At the r2SCAN level, HgSnZn2Te4 (space group No. 12) shows a formation energy of -0.21 eV/atom.